Computed values

[RPBE-D3//r2SCAN+rVV10] Ta(NtBu)(NEt2)3 adsorbed on bare α-Al2O3(0001), coverage 0.73 per nm², intact (remark: not checked against measurements; partly dissociated, with a bond stretched by over 18%): E_ads (negative for stable adsorption) = -3.74 eV
[rev-vdW-DF2//r2SCAN+rVV10] adsorption structure of NH3 on dehydrated a-SiO2 bearing 1.4 free OH nm⁻² and strained, surface-exposed silicon atoms, coverage 0.69 per nm², intact (remark: the same calculation in r2SCAN+rVV10 missed its lab check; one small patch, and a learned potential made the glass; the surface is metastable, as it has a lower form): E_ads (negative for stable adsorption) = -1.47 eV
[HSE06-D3//r2SCAN+rVV10] atomic Cl adsorbed on Si0.5Ge0.5(100)-(2×1), with one H on each dimer atom, coverage 0.82 per nm² (remark: not checked against measurements; one random arrangement of the alloy; a bond of the surface opens): E_ads (negative for stable adsorption) = -2.24 eV, adsorption energy relative to ½ Cl2 = -0.92 eV
[rev-vdW-DF2//r2SCAN+rVV10] Pt(MeCp)Me3 adsorbed on β-Si3N4(0001) with 6.0 F and 6.0 NH per nm², coverage 0.67 per nm², intact (remark: not checked against measurements): E_ads (negative for stable adsorption) = -0.49 eV